Simulation summary

When La1 Mg1 Pd4 Sb2 (R3̄m, No. 166) is calculated with r²SCAN, the perceptual lightness L* is 71, the CIE 1976 a* coordinate is 5, the colour coordinate b* is 4 and the C* is 7.
We ran r²SCAN on Ag1 La2 Rh4 Sb3 (P4̄m2, No. 115) and found that its perceptual lightness L* is 75, its CIE 1976 a* coordinate is -3, its colour coordinate b* is 0.00 and its C* is 3.
When Pt1 Y4 Zn3 (P4/mmm, No. 123) is calculated with r²SCAN, the perceptual lightness L* is 74, the CIE 1976 a* coordinate is 2, the colour coordinate b* is 4 and the C* is 4.
We ran r²SCAN on Mg5 Ni6 Si1 (Immm, No. 71) and found that its perceptual lightness L* is 76, its CIE 1976 a* coordinate is 5, its colour coordinate b* is 3 and its C* is 6.
When PdAu2Sn3 (R-3c) is calculated with r²SCAN, the perceptual lightness L* is 90, the CIE 1976 a* coordinate is -2, the colour coordinate b* is 5 and the C* is 6.
We ran r²SCAN on Zr2SbP (P63/mmc) and found that its perceptual lightness L* is 73, its CIE 1976 a* coordinate is 0.00, its colour coordinate b* is 1 and its C* is 1.
When B8 Ru6 Ta7 (P6/m, No. 175) is calculated with r²SCAN, the perceptual lightness L* is 80, the CIE 1976 a* coordinate is -1, the colour coordinate b* is -2 and the C* is 2.
When Nb2 Pd1 Ru1 (P4/mmm, No. 123) is calculated with r²SCAN, the perceptual lightness L* is 84, the CIE 1976 a* coordinate is -2, the colour coordinate b* is 4 and the C* is 4.
We ran r²SCAN on B2 Co2 Gd1 (I4/mmm, No. 139) and found that its perceptual lightness L* is 73, its CIE 1976 a* coordinate is 1, its colour coordinate b* is 7 and its C* is 7.
When Cu2PdSnS4 (I-42m) is calculated with r²SCAN, the perceptual lightness L* is 53, the CIE 1976 a* coordinate is 10, the colour coordinate b* is 1 and the C* is 10.
When Cu1 Mg3 Zn8 (R3m, No. 160) is calculated with r²SCAN, the perceptual lightness L* is 90, the CIE 1976 a* coordinate is -1, the colour coordinate b* is -1 and the C* is 1.
When CaAlGe2 (P-3m1) is calculated with r²SCAN, the perceptual lightness L* is 74, the CIE 1976 a* coordinate is 0.00, the colour coordinate b* is -3 and the C* is 3.
We ran r²SCAN+rVV10 on Au1 Bi8 Pt2 (C2/m, No. 12) and found that its perceptual lightness L* is 87, its CIE 1976 a* coordinate is 0.00, its colour coordinate b* is 4 and its C* is 4.
We ran r²SCAN on Au2 In1 Pd9 (P4/mmm, No. 123) and found that its perceptual lightness L* is 84, its CIE 1976 a* coordinate is 0.00, its colour coordinate b* is 6 and its C* is 6.
When Co1 Sc4 Zr1 (P4/mmm, No. 123) is calculated with r²SCAN, the perceptual lightness L* is 75, the CIE 1976 a* coordinate is 1, the colour coordinate b* is 2 and the C* is 2.
When As4 S3 Si1 Y8 (R3̄m, No. 166) is calculated with r²SCAN, the perceptual lightness L* is 60, the CIE 1976 a* coordinate is 3, the colour coordinate b* is -5 and the C* is 6.
We ran r²SCAN on Ga4 Ir1 Pt1 (I4₁/amd, No. 141) and found that its perceptual lightness L* is 85, its CIE 1976 a* coordinate is 7, its colour coordinate b* is 25 and its C* is 25.
When Ni1 Pd1 Ta1 Ti1 (P4mm, No. 99) is calculated with r²SCAN, the perceptual lightness L* is 81, the CIE 1976 a* coordinate is -1, the colour coordinate b* is 5 and the C* is 5.
We ran r²SCAN on Al3 Co1 Cu2 Hf3 (P6̄2m, No. 189) and found that its perceptual lightness L* is 76, its CIE 1976 a* coordinate is 2, its colour coordinate b* is 2 and its C* is 3.
We ran r²SCAN on Mg3 Sc1 Zn4 (I4/mmm, No. 139) and found that its perceptual lightness L* is 86, its CIE 1976 a* coordinate is 1, its colour coordinate b* is 5 and its C* is 5.
We ran r²SCAN on Al4 Au1 Ge2 La1 (R3̄m, No. 166) and found that its perceptual lightness L* is 76, its CIE 1976 a* coordinate is -3, its colour coordinate b* is 2 and its C* is 4.
When Ir1 Te5 (C2/m, No. 12) is calculated with r²SCAN+rVV10, the perceptual lightness L* is 83, the CIE 1976 a* coordinate is -1, the colour coordinate b* is 4 and the C* is 4.
We ran r²SCAN on Ba2 Ge3 In1 Mg4 (P4̄m2, No. 115) and found that its perceptual lightness L* is 71, its CIE 1976 a* coordinate is -2, its colour coordinate b* is -8 and its C* is 8.
We ran r²SCAN on FeRhIr2 (I4/mmm) and found that its perceptual lightness L* is 88, its CIE 1976 a* coordinate is -1, its colour coordinate b* is -1 and its C* is 2.